## GeSi$_3$ (11$\bar{2}$0) in P3m1, 3.8 Å film, hydrogen-capped
PBE0@PBE results
CBM depth below vacuum: 2.0 eV